Task: estimate the r2SCAN result for LiSi$_{6}$N$_{4}$ (Cc, No. 9).
Answer: volume per atom 13.1 Å³ per atom

Task: estimate the HSE06+D3 result for ZnAlSbSe (R3m, No. 160).
Answer: volume per atom 25.3 Å³ per atom

Q: What does r²SCAN+U give for Bi$_{2}$Mg$_{8}$O$_{11}$ (Aem2, No. 39)?
A: The volume per atom is 11.2 Å³ per atom.

Q: What does r2SCAN give for LiAlSi$_{2}$As$_{4}$ (Pmn2$_{1}$, No. 31)?
A: The volume per atom is 21.7 Å³ per atom.

Task: estimate the r2SCAN result for TcFe$_{2}$Pd$_{5}$ (I4/mmm, No. 139).
Answer: volume per atom 14.3 Å³ per atom

Q: What does r²SCAN+rVV10 give for CsTa6Te12 (#2)?
A: The volume per atom is 33.8 Å³ per atom.

Q: What does r²SCAN+rVV10 give for SrMgSi$_{2}$S$_{6}$ (I4/mcm, No. 140)?
A: The volume per atom is 23.6 Å³ per atom.

Q: What does r²SCANh give for In$_{15}$GeIrSi$_{7}$O$_{40}$ (P1, No. 1)?
A: The volume per atom is 14.1 Å³ per atom.

Task: estimate the r2SCAN result for WAlSi (P4/nmm, No. 129).
Answer: volume per atom 14.3 Å³ per atom

Task: estimate the r2SCAN result for NaHf$_{2}$Te$_{3}$ (P$\bar{6}$m2, No. 187).
Answer: volume per atom 26.2 Å³ per atom

Q: What does r2SCAN give for Ni$_{4}$Ga$_{2}$Ge$_{5}$ (R$\bar{3}$m, No. 166)?
A: The volume per atom is 14.6 Å³ per atom.

Task: estimate the r²SCAN+rVV10 result for SrPbTe$_{2}$ (I4$_{1}$/amd, No. 141).
Answer: volume per atom 35.7 Å³ per atom